Simulation summary

## LuSi (No. 63), Lu_Si-V_Si pair
r2SCAN + transition-state theory with r2SCAN vibrations results
remark: this method missed its lab check on diffusion in compounds
log10 of the defect diffusion coefficient along the c axis in cm²/s at 300 °C: -21.8

## Ti adatom on TiSi$_{2}$(111) (C54 phase, Si-terminated), top atoms shifted to the lowest form found in the cut's own cell, with a the shortest axis and c the longest
r2SCAN + transition-state theory with r2SCAN vibrations results
remark: this method missed its lab check on pure metals' adatoms; a lower path may exist; the path runs obliquely to this direction
log10 D$_{defect}$ (cm²/s) at 300 °C, ∥ [$\bar{1}$10]: -16.8
common logarithm of the surface mass-transport product δD (cm³/s) for diffusion along [$\bar{1}$10] in stoichiometric material at 100 °C: -43.0
common logarithm of the surface mass-transport product δD (cm³/s) for diffusion along [$\bar{1}$10] in stoichiometric material at 300 °C: -32.0
common logarithm of the surface mass-transport product δD (cm³/s) for diffusion along [$\bar{1}$10] in stoichiometric material at 400 °C: -29.0

## vacancy V_Al on Ca-terminated Al$_{2}$Ca(100) (Strukturbericht C15), unreconstructed surface, lowest-energy termination
RPBE + transition-state theory with r2SCAN vibrations results
remark: the same calculation in r2SCAN missed its lab check on pure metals' adatoms; its lowest form is Ca vacancy plus Ca on Al's site; this ideal face wouldn't be stable in equilibrium
log10 of the defect diffusion coefficient in cm²/s at 300 °C along the slower of two orthogonal surface directions: -15.3
common logarithm of the thickness–diffusivity product δD (cm³/s) for surface mass transport at 100 °C, stoichiometric crystal, slower of two perpendicular surface directions: -34.1
common logarithm of the thickness–diffusivity product δD (cm³/s) for surface mass transport at 300 °C, stoichiometric crystal, slower of two perpendicular surface directions: -25.5
common logarithm of the thickness–diffusivity product δD (cm³/s) for surface mass transport at 400 °C, stoichiometric crystal, slower of two perpendicular surface directions: -23.1

## RhSi (P213), interstitial Si
RPBE + transition-state theory with r2SCAN vibrations results
remark: the same calculation in r2SCAN missed its lab check on diffusion in compounds; its lowest form is Si on Rh's site plus Rh interstitial
log10(D$_{defect}$ / cm² s⁻¹) at 300 °C: -6.3

## V_Ir on IrSi(011) (MnP prototype, Si termination), unreconstructed surface, lowest-energy termination
RPBE + transition-state theory with r2SCAN vibrations results
remark: the same calculation in r2SCAN missed its lab check on pure metals' adatoms; the perfect crystal would probably distort at 0 K; a lower path may exist; the crystal distorts easily, so it may depend on the cell
log₁₀(D$_{⊥}$ / cm² s⁻¹) of the defect at 300 °C, perpendicular to [100]: -21.7

## Al$_{8}$Mo$_{3}$ (No. 12), point defect $\mathrm{V_{Al}}$, angle between the a and c axes of 101°
RPBE + transition-state theory with r2SCAN vibrations results
remark: the same calculation in r2SCAN missed its lab check on diffusion in compounds; the path runs obliquely to this direction
log10 of the defect diffusion coefficient along the c axis in cm²/s at 300 °C: -11.7

## HfAl (No. 63), Al_Hf-V_Hf pair
r2SCAN + transition-state theory with r2SCAN vibrations results
remark: this method missed its lab check on diffusion in compounds; its lowest form is Al vacancy plus 2 × Al on Hf's site; a lower path may exist
log10 of the defect diffusion coefficient along the c axis in cm²/s at 300 °C: -19.3

## V_Ni on NiSi(011) (MnP prototype, Si termination), unreconstructed surface, lowest-energy termination
r2SCAN + transition-state theory with r2SCAN vibrations results
remark: this method missed its lab check on pure metals' adatoms; a lower path may exist
log10 D$_{defect}$ (cm²/s) at 300 °C, ∥ [100]: -11.8
common logarithm of the surface mass-transport product δD (cm³/s) for diffusion along [100] in stoichiometric material at 100 °C: -34.9
common logarithm of the surface mass-transport product δD (cm³/s) for diffusion along [100] in stoichiometric material at 300 °C: -25.3
common logarithm of the surface mass-transport product δD (cm³/s) for diffusion along [100] in stoichiometric material at 400 °C: -22.7

## Al$_{3}$Ni (No. 62), point defect $\mathrm{V_{Ni}}$
RPBE + transition-state theory with r2SCAN vibrations results
remark: the same calculation in r2SCAN missed its lab check on diffusion in compounds; a lower path may exist
lg D of the migrating defect in the [100] direction (a axis), D in cm² s⁻¹, 300 °C: -20.8

## CaSi (No. 63), Si_Ca-V_Ca pair
r2SCAN + transition-state theory with r2SCAN vibrations results
remark: this method missed its lab check on diffusion in compounds; a lower path may exist; uses lower magnetic states in which it wasn't relaxed
log₁₀ of the defect's own diffusivity parallel to b (cm²/s, not multiplied by defect concentration) at 300 °C: -10.0

## OsAl (No. 221), point defect $\mathrm{Os_{i}}$
r2SCAN + transition-state theory with r2SCAN vibrations results
remark: this method missed its lab check on diffusion in compounds; uses lower magnetic states in which it wasn't relaxed
log10(D$_{defect}$ / cm² s⁻¹) at 300 °C: -5.1

## Rh (No. 225), point defect $\mathrm{V_{Rh}}$
RPBE + transition-state theory with r2SCAN vibrations results
remark: the same calculation in r2SCAN missed its lab check on diffusion in compounds, but not in pure metals
log10(D$_{defect}$ / cm² s⁻¹) at 300 °C: -16.1

## aluminum vacancy on a D022-structured Al$_{3}$Hf surface with (101) orientation and an outermost Al layer, unreconstructed surface, lowest-energy termination
RPBE + transition-state theory with r2SCAN vibrations results
remark: the same calculation in r2SCAN missed its lab check on pure metals' adatoms
log₁₀(D$_{⊥}$ / cm² s⁻¹) of the defect at 300 °C, perpendicular to [010]: -7.7
log10 of the surface diffusion coefficient for mass transport times layer thickness, δD_s in cm³/s, at 100 °C across [010] for the stoichiometric crystal: -20.8
log10 of the surface diffusion coefficient for mass transport times layer thickness, δD_s in cm³/s, at 300 °C across [010] for the stoichiometric crystal: -16.8
log10 of the surface diffusion coefficient for mass transport times layer thickness, δD_s in cm³/s, at 400 °C across [010] for the stoichiometric crystal: -15.7

## Os$_{2}$Al$_{3}$ (No. 139), Os_Al-V_Al pair
RPBE + transition-state theory with r2SCAN vibrations results
remark: the same calculation in r2SCAN missed its lab check on diffusion in compounds; its lowest form is Os vacancy plus 2 × Os on Al's site; a lower path may exist; uses lower magnetic states in which it wasn't relaxed
log10 of the defect diffusion coefficient along the c axis in cm²/s at 300 °C: -25.2

## Ta adatom on Al/Ta-terminated D022 Al3Ta(112), bulk-terminated surface
RPBE + transition-state theory with r2SCAN vibrations results
remark: the same calculation in r2SCAN missed its lab check on pure metals' adatoms; its lowest form is Ta on Al's site plus Al adatom; a lower path may exist; uses lower magnetic states in which it wasn't relaxed
log₁₀(D$_{⊥}$ / cm² s⁻¹) of the defect at 300 °C, perpendicular to [11$\bar{1}$]: -20.5
log10 of the surface diffusion coefficient for mass transport times layer thickness, δD_s in cm³/s, at 100 °C across [11$\bar{1}$] for the stoichiometric crystal: -56.9
log10 of the surface diffusion coefficient for mass transport times layer thickness, δD_s in cm³/s, at 300 °C across [11$\bar{1}$] for the stoichiometric crystal: -40.4
log10 of the surface diffusion coefficient for mass transport times layer thickness, δD_s in cm³/s, at 400 °C across [11$\bar{1}$] for the stoichiometric crystal: -35.8

## Mo vacancy on Mo/Si-terminated A15 Mo3Si(211), unreconstructed surface, lowest-energy termination
PBEsol + transition-state theory with r2SCAN vibrations results
remark: the same calculation in r2SCAN missed its lab check on pure metals' adatoms; a lower path may exist; this ideal face wouldn't be stable in equilibrium
log10 D$_{defect}$ (cm²/s) at 300 °C, ∥ [01$\bar{1}$]: -27.6
common logarithm of the surface mass-transport product δD (cm³/s) for diffusion along [01$\bar{1}$] in stoichiometric material at 100 °C: -57.2
common logarithm of the surface mass-transport product δD (cm³/s) for diffusion along [01$\bar{1}$] in stoichiometric material at 300 °C: -40.4
common logarithm of the surface mass-transport product δD (cm³/s) for diffusion along [01$\bar{1}$] in stoichiometric material at 400 °C: -35.7

## V_Ru on RuSi(111) (CsCl prototype, Si termination), unreconstructed surface, lowest-energy termination
r2SCAN + transition-state theory with r2SCAN vibrations results
remark: this method missed its lab check on pure metals' adatoms; this ideal face wouldn't be stable in equilibrium
log10 D$_{defect}$ (cm²/s) at 300 °C: -23.2
log10 of the surface mass-transport diffusivity δD (cm³/s) at 100 °C, stoichiometric crystal: -52.7
log10 of the surface mass-transport diffusivity δD (cm³/s) at 300 °C, stoichiometric crystal: -38.2
log10 of the surface mass-transport diffusivity δD (cm³/s) at 400 °C, stoichiometric crystal: -34.2

## the Si adatom on Pd/Si-terminated Fe2P-type Pd2Si(10-10), ideal cut, lowest-energy termination
PBEsol + transition-state theory with r2SCAN vibrations results
remark: the same calculation in r2SCAN missed its lab check on pure metals' adatoms; the vibrations may not be converged with the k-points; the crystal distorts easily, so it may depend on the cell; may be far off, as the crystal is nearly unstable
log10 D$_{defect}$ (cm²/s) at 300 °C, ∥ [001]: -9.3
common logarithm of the surface mass-transport product δD (cm³/s) for diffusion along [001] in stoichiometric material at 100 °C: -33.0
common logarithm of the surface mass-transport product δD (cm³/s) for diffusion along [001] in stoichiometric material at 300 °C: -25.0
common logarithm of the surface mass-transport product δD (cm³/s) for diffusion along [001] in stoichiometric material at 400 °C: -22.9

## Cu$_{3}$Al (No. 59), point defect $\mathrm{V_{Al}}$, a < b setting
RPBE + transition-state theory with r2SCAN vibrations results
remark: the same calculation in r2SCAN missed its lab check on diffusion in compounds; its lowest form is Cu vacancy plus Cu on Al's site
log10 of the defect diffusion coefficient along the c axis in cm²/s at 300 °C: -31.3

## Si vacancy on the Si-terminated (211) surface of CuAl$_{2}$-type Ta$_{2}$Si, outermost atoms shifted to the lowest-energy configuration found without enlarging the as-cut cell
RPBE + transition-state theory with r2SCAN vibrations results
remark: the same calculation in r2SCAN missed its lab check on pure metals' adatoms; this form of the face wouldn't be stable in equilibrium
log₁₀(D$_{⊥}$ / cm² s⁻¹) of the defect at 300 °C, perpendicular to [$\bar{1}$11]: -21.8
log10 of the surface diffusion coefficient for mass transport times layer thickness, δD_s in cm³/s, at 100 °C across [$\bar{1}$11] for the stoichiometric crystal: -46.2
log10 of the surface diffusion coefficient for mass transport times layer thickness, δD_s in cm³/s, at 300 °C across [$\bar{1}$11] for the stoichiometric crystal: -33.2
log10 of the surface diffusion coefficient for mass transport times layer thickness, δD_s in cm³/s, at 400 °C across [$\bar{1}$11] for the stoichiometric crystal: -29.6

## surface Hf vacancy on Hf/Si-terminated Hf$_{2}$Si(101) (CuAl$_{2}$ structure), unreconstructed surface, lowest-energy termination
r2SCAN + transition-state theory with r2SCAN vibrations results
remark: this method missed its lab check on pure metals' adatoms; may include the magnetism of the slab's underside; uses lower magnetic states in which it wasn't relaxed; this ideal face wouldn't be stable in equilibrium; the path runs obliquely to this direction
log₁₀(D$_{⊥}$ / cm² s⁻¹) of the defect at 300 °C, perpendicular to [$\bar{1}$$\bar{1}$1]: -24.0
log10 of the surface diffusion coefficient for mass transport times layer thickness, δD_s in cm³/s, at 100 °C across [$\bar{1}$$\bar{1}$1] for the stoichiometric crystal: -51.4
log10 of the surface diffusion coefficient for mass transport times layer thickness, δD_s in cm³/s, at 300 °C across [$\bar{1}$$\bar{1}$1] for the stoichiometric crystal: -36.8
log10 of the surface diffusion coefficient for mass transport times layer thickness, δD_s in cm³/s, at 400 °C across [$\bar{1}$$\bar{1}$1] for the stoichiometric crystal: -32.7

## Cu adatom on Al-terminated θ-CuAl2(110), outermost atoms shifted to the lowest-energy configuration found without enlarging the as-cut cell
PBEsol + transition-state theory with r2SCAN vibrations results
remark: the same calculation in r2SCAN missed its lab check on pure metals' adatoms
log10 D$_{defect}$ (cm²/s) at 300 °C, ∥ [1$\bar{1}$1]: -7.5
common logarithm of the surface mass-transport product δD (cm³/s) for diffusion along [1$\bar{1}$1] in stoichiometric material at 100 °C: -26.0
common logarithm of the surface mass-transport product δD (cm³/s) for diffusion along [1$\bar{1}$1] in stoichiometric material at 300 °C: -20.6
common logarithm of the surface mass-transport product δD (cm³/s) for diffusion along [1$\bar{1}$1] in stoichiometric material at 400 °C: -19.1

## Al6Re (Cmcm), Re vacancy
PBEsol + transition-state theory with r2SCAN vibrations results
remark: the same calculation in r2SCAN missed its lab check on diffusion in compounds; a lower path may exist; may not be converged with the cell's size
log₁₀ of the defect's own diffusivity parallel to b (cm²/s, not multiplied by defect concentration) at 300 °C: -36.7

## Al3Ti (I4/mmm), Ti vacancy, D022 structure
RPBE + transition-state theory with r2SCAN vibrations results
remark: the same calculation in r2SCAN missed its lab check on diffusion in compounds
log₁₀(D$_{d}$ / cm² s⁻¹) of the defect itself at 300 °C, perpendicular to the c axis: -23.6

## Ni2Si (Pnma), Ni vacancy
r2SCAN + transition-state theory with r2SCAN vibrations results
remark: this method missed its lab check on diffusion in compounds
log10 of the defect diffusion coefficient along the c axis in cm²/s at 300 °C: -11.8

## single Cu adatom on the fcc Cu (110) surface, bulk-terminated surface
RPBE + transition-state theory with r2SCAN vibrations results
remark: the same calculation in r2SCAN missed its lab check
log10 D$_{defect}$ (cm²/s) at 300 °C, ∥ [$\bar{1}$10]: -4.7
decimal logarithm of the thickness-weighted surface mass diffusivity δD in cm³/s at 100 °C, [$\bar{1}$10] direction: -17.5
decimal logarithm of the thickness-weighted surface mass diffusivity δD in cm³/s at 300 °C, [$\bar{1}$10] direction: -14.7
decimal logarithm of the thickness-weighted surface mass diffusivity δD in cm³/s at 400 °C, [$\bar{1}$10] direction: -14.0

## CaSi2 (R-3m), Si vacancy
PBEsol + transition-state theory with r2SCAN vibrations results
remark: the same calculation in r2SCAN missed its lab check on diffusion in compounds
log₁₀(D$_{d}$ / cm² s⁻¹) of the defect itself at 300 °C, perpendicular to the c axis: -3.0

## Al$_{2}$Sc (No. 227), Al_Sc-V_Sc pair
PBEsol + transition-state theory with r2SCAN vibrations results
remark: the same calculation in r2SCAN missed its lab check on diffusion in compounds
log10(D$_{defect}$ / cm² s⁻¹) at 300 °C: -12.3

## NiAl (No. 221), point defect $\mathrm{V_{Ni}}$
PBEsol + transition-state theory with r2SCAN vibrations results
remark: the same calculation in r2SCAN missed its lab check on diffusion in compounds
log10(D$_{defect}$ / cm² s⁻¹) at 300 °C: -23.5

## TiSi (No. 62), point defect $\mathrm{V_{Si}}$
r2SCAN + transition-state theory with r2SCAN vibrations results
remark: this method missed its lab check on diffusion in compounds; uses lower magnetic states in which it wasn't relaxed
log10 of the defect diffusion coefficient along the c axis in cm²/s at 300 °C: -26.5

## Y atom adsorbed on the Y termination of CrB-type YSi(010), unreconstructed surface, lowest-energy termination
r2SCAN + transition-state theory with r2SCAN vibrations results
remark: this method missed its lab check on pure metals' adatoms; uses lower magnetic states in which it wasn't relaxed; this ideal face wouldn't be stable in equilibrium
log10 D$_{defect}$ (cm²/s) at 300 °C, ∥ [001]: -7.2
common logarithm of the surface mass-transport product δD (cm³/s) for diffusion along [001] in stoichiometric material at 100 °C: -49.9
common logarithm of the surface mass-transport product δD (cm³/s) for diffusion along [001] in stoichiometric material at 300 °C: -35.7
common logarithm of the surface mass-transport product δD (cm³/s) for diffusion along [001] in stoichiometric material at 400 °C: -31.8

## the Si vacancy on Si-terminated fluorite NiSi2(311), ideal cut, lowest-energy termination
RPBE + transition-state theory with r2SCAN vibrations results
remark: the same calculation in r2SCAN missed its lab check on pure metals' adatoms; a lower form of the defect may exist; this ideal face wouldn't be stable in equilibrium
log10 D$_{defect}$ (cm²/s) at 300 °C, ∥ [0$\bar{1}$1]: -7.9